Calculated properties

At the r2SCAN meta-GGA level, an O atom (bonded to 2 In and 1 Ga; 3.54 Å from the defect) at interstitial H (charge -1; as H on metal; nearest metals In at 1.9 Å, In at 1.9 Å, Ga at 3.2 Å, Ga at 3.3 Å and Ga at 3.3 Å) in amorphous In-Ga-Zn oxide (In:Ga:Zn = 3:1:1) (remark: not checked against measurements; a learned potential made the glass; usually not the lowest form at this charge; without the cell's charged background, about 0.2 eV higher per unit of positive charge; with the core hole its sign may differ) shows an O 1s binding energy shift without final-state effects, relative to the O average in the defect-free film of 0.28 eV and an initial-state oxygen 1s core-electron binding energy minus that of the same atom without the defect of 0.06 eV.
According to ωB97M-V/SMD//B3LYP-D4, the first intermediate in the dissolution of SiO2 in water, hydrolysing the Si-O bond of the cluster model Si(OH)2F-OSiH3 (4 further explicit waters, in pure water, associative path; at this point: adduct) has a WBI of the Si–O bond to the leaving group of 0.68, an intrinsic atomic orbital partial charge on the central silicon atom of 1.92 e and an intrinsic atomic orbital (IAO) charge of the departing oxygen of -1.03 e.
According to binary-encounter-Bethe (BEB) theory on G0W0 levels//ωB97X-D3(BJ), gaseous SF (name: sulfur monofluoride) (remark: not checked against measurements) has an E(σ_max) for electron-impact ionization of 82 eV.
According to GGA-PBEsol, the band of the bend of OH bonded to Al, Ga and In (the lower in wavenumber of 2 such; one mode per cell) at the reacting site after the step O-H* + O-AlMe2* → (O)2AlMe* + CH4 (earlier: AlMe3 monomer binds at O-H and loses Me as CH4) on amorphous InGaZnO4 with 6.9 OH/nm² (cell area 1.2 nm²) (remark: not checked against measurements; one small patch, and a learned potential made the glass; another conformer than in r2SCAN+rVV10; the product may have lower forms) has an infrared band strength per cell for out-of-plane polarisation of 0.8 km/mol.
At the HSE06 hybrid DFT level, an N dangling bond (backed by two Si) with O in place of the N near the interface of SiO2 on Si3N4 (0.4 Å into the amorphous Si3N4 from interface 1) (remark: one site in one model; not checked against measurements) shows a passivation reaction energy (negative if exothermic) exchanging atoms with O2 molecules and N2 molecules, Fermi level at mid-gap of amorphous Si3N4 of -3.79 eV.
At the LAK on r2SCAN geometries level, InN (P63mc) with Te on 2.78% of the N sites (8.9×10²⁰ cm⁻³) (periodic array of neutral dopants, at the undoped r2SCAN lattice, no spin-orbit coupling) (remark: not checked against measurements) shows a VBM shift upon doping, with host-core alignment of 0.015 eV, a VBM spectral weight of 91 %, a Te character of the VBM of 6.3 %, a CBM shift upon doping, with host-core alignment of -0.001 eV, a conduction-band-edge spectral weight after doping of 96 % and a Te character at the bottom of the conduction band of 1.0 %.
According to PBEsol ΔSCF on r2SCAN+rVV10 geometries, a C atom (bonded to 3 H and C; one of 2 alike) of intact adsorbed AlMe2(OiPr) on clean GaN(10-10) (adsorbed at a surface density of 1.01 × 10¹⁴ per cm²) (remark: not checked against measurements; at best metastable, as a reacted form is lower) has a ΔEB(C 1s) vs. C bonded to 3 H and C in AlMe2(OiPr)(g) of -0.83 eV.
According to optB86b-vdW on r2SCAN geometries, vacancy-mediated indium diffusion in Al3Ni2 (space group P-3m1, no. 164) (begun from In on an Ni site and an Ni vacancy, lowest pair configuration with In relocated to an Al site) (remark: not checked against measurements; an upper bound; activation energies built on it missed their lab check) has an Em in the (001) plane of 2.40 eV, an upper bound on the migration barrier for three-dimensional diffusion of 2.76 eV and a peak energy of the highest impurity–vacancy exchange step, measured from the most strongly bound impurity–vacancy pair of 1.80 eV.
According to HSE06 hybrid DFT, an interstitial chromium atom in cubic dysprosia (remark: a lower state may be missing; less sure for a partly filled d or f shell; the host's gap may be too narrow; this method missed its lab check) has an E(+4/+3) - E_VBM of 0.38 eV, an E_CBM - E(+4/+3) of 5.08 eV, an E(+3/+2) - E_VBM of 2.86 eV, an E_CBM - E(+3/+2) of 2.60 eV, an E(+2/+1) - E_VBM of 4.13 eV and an E_CBM - E(+2/+1) of 1.34 eV.
According to RPBE ΔSCF on r2SCAN+rVV10 geometries, an F atom (bonded to Ta, and to Si of the surface; one of 2 alike) of intact adsorbed TaF5 on bare CoSi2(111), ending in a Si-Co-Si trilayer (coverage 0.91 per nm²) (remark: not checked against measurements; partly dissociated, with a bond stretched by over 18%) has a ΔEB(F 1s) + Φ(adsorbate-free surface), relative to the average over 5 F bonded to Ta in gaseous TaF5 of -2.43 eV.
According to r2SCAN meta-GGA, an In atom (bonded to 6 O; 3.62 Å from the defect) at an O vacancy holding one H (charge +1; as H on metal; the missing O was bonded to 4 In; nearest metals In at 2.2 Å, In at 2.2 Å, In at 2.4 Å, In at 2.6 Å and In at 3.6 Å) in In-Ga-O in the amorphous phase (In:Ga at. ratio 2:1) (remark: such values missed their lab check, which had only other elements; a learned potential made the glass) has a QCC C_Q for In-115 of -158 MHz and an electric-field-gradient (EFG) asymmetry η of 0.71.
According to rev-vdW-DF2, Ni3 supported on trimethylsilylated α-cristobalite SiO2(101) with OSiMe3 and OH surface densities of 2.4 and 2.4 nm⁻², respectively (non-reacted adsorption configuration) (remark: the same calculation in r2SCAN+rVV10 missed its lab check; an atom lies within the surface; may include a change of the surface itself; rests on an intact structure that is metastable against reacting with the surface) has a heaped or upright minus flat-lying energy difference of 0.13 eV.
According to harmonic transition-state theory on RPBE//rev-vdW-DF2, the elementary step CH3CH2I* → CH3CHI* + H* on PF3-covered Ir(111) with 2.9 preadsorbed PF3 per nm² (surface cell area 1.03 nm²) (remark: further bonds break past the saddle) has a log10 k_fwd (s⁻¹) at 200 °C of -2.5, a log10 k_fwd (s⁻¹) at 300 °C of 0.0 and a log10 k_fwd (s⁻¹) at 400 °C of 1.8.
According to r2SCAN+rVV10, one Ru adatom on 0.25 ML N/Pt(111) (remark: the adatom is metastable, as it's lower once it enters or rearranges the surface; the added element's arrangement is assumed) has a nearest-neighbor N distance at the lowest-energy site of 1.67 Å, a Δz from the clean surface's topmost atom, at the most stable binding site of 0.86 Å, a net atomic charge from Bader analysis at the most stable site of 0.76 e and an adatom spin moment magnitude (Hirshfeld) at the preferred adsorption site of 0.89 μ_B.
According to ωB97M-V/SMD//B3LYP-D4, aqueous-phase In–O bond scission by HF + H3O⁺ in the In2O3 model cluster In(OH)2(H2O)-OIn(OH)2(H2O) (microsolvated by 3 additional H2O, c(preassociated etchant) = 1 mol/L, entering ligand first adds to the metal center) (remark: this method missed its lab check; a structure keeps a stray imaginary mode; includes the metal's uptake of water; the metal may hold too few waters; forms with a further bridge, which can be much lower, were left out) has a first-intermediate electronic energy (after the metal binds a new group other than water, before bond cleavage) referenced to the reactants at infinite separation of -231.0 kJ mol⁻¹.
At the HSE06 hybrid DFT level, interstitial H near the interface of Si3N4 on the polar faces of GaN (4.9 Å into the GaN from interface 2, the N face, (000-1), of GaN against Si3N4, bonded to 1 N at charge +1, bonded to 3 Ga at charge -1) (remark: one site in one model) shows a spin-only total magnetic moment of the supercell, charge state -1 of 0.00 μ_B, a shortest bond distance from the H atom, to a neighbouring Ga, charge state -1 of 1.824 Å and an IAO charge of the H atom, charge state -1 of -0.25 e.